First-principles data

## F-covered AlN(0001), θ = 0.75 per top Al atom, recoil ejection of AlF from the surface, T = 0 K, supercell area 1.00 nm², outward normal recoil of the whole AlF species, with its Al atom 1.67 Å deeper than the topmost atom and 3 Al–N bonds to the surface
r²SCAN molecular dynamics results
remark: not checked against measurements; the threshold for a recoil of one of its atoms alone could be quite different
threshold recoil energy: 13.0 eV
ratio of the threshold recoil energy to the frozen-atom removal energy: 1.37

## rearranged form of amorphous Al2O3 with F, recoil ejection of O from the surface, kick along the outward normal to the O atom, which has 2 O-Al bonds to the surface and lies 2.28 Å below the highest atom, 1.11 nm² cell at 0 K
r²SCAN molecular dynamics results
remark: not checked against measurements; a learned potential made the glass
threshold recoil energy: 10.7 eV
ratio of the threshold recoil energy to the frozen-atom removal energy: 1.16

## a-HfO2 with 6.7 OH per nm², modified by swapping OH for F at 6.7 per nm², recoil ejection of HfF from the surface, outward normal recoil direction for the entire HfF unit, held by 2 Hf-O and 3 Hf-F bonds to the surface, Hf 1.90 Å below the uppermost atom, 1.19 nm² slab at 0 K
r²SCAN molecular dynamics results
remark: not checked against measurements; a learned potential made the glass; the threshold for a recoil of one of its atoms alone could be quite different
threshold recoil energy (at which the Hf leaves as HfF3O): 16.6 eV

## Si(100)-(2×1), with one H on each dimer atom, then modified (H replaced by I: 6.8 per nm²), recoil ejection of SiI from the surface, kick along the outward normal to the group SiI as a whole, which has 3 Si-Si bonds to the surface and whose Si lies 2.45 Å below the highest atom, 1.18 nm² cell at 0 K
r²SCAN molecular dynamics results
remark: this method missed its lab check on differences between elements' cohesive energies; a weaker kick already tears the group apart; the threshold for a recoil of one of its atoms alone could be quite different
threshold recoil energy (at which the Si leaves as Si): 26.7 eV

## initially bare cubic TaN(100), then modified (N replaced by O: 7.8 per nm²), recoil ejection of O from the surface, O knocked outward at 0° to the surface normal, no atom higher, 2 O-Ta bonds to the substrate, 0.77 nm² supercell at 0 K
r²SCAN molecular dynamics results
remark: not checked against measurements
threshold recoil energy: 9.03 eV
ratio of the threshold recoil energy to the frozen-atom removal energy: 1.04